DFT results

PrPd2PtB (P4mm) by r2SCAN meta-GGA → heat of formation -0.8 eV per atom
Ti₅As₃ (#62) by r2SCAN+rVV10 → heat of formation -1.0 eV per atom
CsNaTe (#129) by G0W0 with spin-orbit coupling → theoretical energy gap 3.6 eV
K₂AuI (#11) by r2SCAN+rVV10 → V/N 36 A^3/atom